[r²SCAN] Ca2NiRhGe2 [P-4m2]: n(Ge 4p) per atom summed over filled states = 3.5, mean energy of the filled germanium 4p states measured from the Fermi level = -2.98 eV
[r²SCAN] Zr3Co2AuAl3 [No. 189]: n(Al 3p) per atom summed over filled states = 2.4, mean energy of the filled aluminum 3p states measured from the Fermi level = -3.03 eV
[r2SCAN+U] Sr2UNpO6 [No. 14]: n(Np 5f) per atom summed over filled states = 3.8, occupied Np 5f band centre relative to the VBM = -2.09 eV, n(O 2p) per atom summed over filled states = 4.9, occupied O 2p band centre relative to the VBM = -4.28 eV
[r2SCAN+U] Cu2UO2(PO4)2 [No. 12]: n(P 3p) per atom summed over filled states = 1.0, occupied P 3p band centre relative to the VBM = -5.12 eV, n(O 2p) per atom summed over filled states = 4.9, occupied O 2p band centre relative to the VBM = -2.80 eV
[r2SCAN+rVV10] AuInSnSe3 [No. 63]: n(Au 5d) per atom summed over filled states = 9.6, occupied Au 5d band centre relative to the VBM = -4.44 eV, n(In 5s) per atom summed over filled states = 1.0, occupied In 5s band centre relative to the VBM = -6.63 eV, n(In 5p) per atom summed over filled states = 1.6, n(Sn 5s) per atom summed over filled states = 1.8
[r²SCAN] Ba4Hg3Tl [No. 139]: n(Tl 6p) per atom summed over filled states = 3.2, mean energy of the filled thallium 6p states measured from the Fermi level = -0.84 eV
[r²SCAN] RuPd7 [Fm-3m]: n(Ru 4d) per atom summed over filled states = 6.9, mean energy of the filled ruthenium 4d states measured from the Fermi level = -2.88 eV, n(Pd 4d) per atom summed over filled states = 9.3, mean energy of the filled palladium 4d states measured from the Fermi level = -2.66 eV
[r²SCAN] Nb2Te2S [No. 11]: n(Nb 4d) per atom summed over filled states = 4.3, mean energy of the filled niobium 4d states measured from the Fermi level = -2.57 eV, n(Te 5s) per atom summed over filled states = 1.7, mean energy of the filled tellurium 5s states measured from the Fermi level = -11.71 eV, n(Te 5p) per atom summed over filled states = 4.2, mean energy of the filled tellurium 5p states measured from the Fermi level = -3.41 eV
[r²SCAN] Ti5Os4Be [No. 123]: n(Ti 3d) per atom summed over filled states = 2.8, mean energy of the filled titanium 3d states measured from the Fermi level = -2.67 eV, n(Os 5d) per atom summed over filled states = 7.0, mean energy of the filled osmium 5d states measured from the Fermi level = -3.19 eV
[r²SCAN] K6SrO4 [No. 186]: n(K 3p) per atom summed over filled states = 6.0, occupied K 3p band centre relative to the VBM = -13.30 eV, n(O 2p) per atom summed over filled states = 5.4, occupied O 2p band centre relative to the VBM = -0.40 eV
[r²SCAN] Ra2AcTaO6 [C2/m]: n(O 2p) per atom summed over filled states = 5.1, occupied O 2p band centre relative to the VBM = -1.55 eV
[r²SCAN] PaCoAu [Cmcm]: n(Pa 6d) per atom summed over filled states = 3.4, mean energy of the filled protactinium 6d states measured from the Fermi level = -2.90 eV, n(Pa 5f) per atom summed over filled states = 1.6, mean energy of the filled protactinium 5f states measured from the Fermi level = -1.59 eV, n(Co 3d) per atom summed over filled states = 7.8, mean energy of the filled cobalt 3d states measured from the Fermi level = -2.11 eV